Calculated properties

compound & space group & system & functional & CBM depth below vacuum [eV] \\
\hline
12H-cadmium iodide & P-3m1 & 2D form, 3 monolayers & vdW-DF-cx & 4.10 \\